DFT results

| Formula | Space group | Case | Method | Remark | Phonon frequency (below which 50% of the heat is carried) [THz] | Phonon mean free path (below which 50% of the heat is carried) [nm] |
|---|---|---|---|---|---|---|
| cassiterite (tin dioxide) | - | magnesium incorporated on the tin sublattice, q = -1, S = 1/2, n<sub>def</sub> = 1 × 10²⁰ cm⁻³, T = 300 K, RTA solution, no scattering by free electrons or holes | PBEsol (partly with r2SCAN force constants) + T-matrix and Boltzmann transport | the same calculation in r2SCAN missed its lab check on dopants that give free carriers; the defect's scattering is probably a little low; leaves out scattering by the defect's spin or reorientation; the change in the bonds probably reaches beyond the atoms calculated; sensitive to a small gap between the defect's levels | 2.5 | 61 |
| C | Fd-3m | Ir on C's site, charge -1, no free-carrier scattering, 1e20 defects/cm³, 300 K, relaxation-time approximation | PBEsol (partly with r2SCAN force constants) + T-matrix and Boltzmann transport | the same calculation in r2SCAN missed its lab check on dopants that give free carriers; from a small supercell, whose images affect the defect strongly; the force constants are rough | 14 | 82 |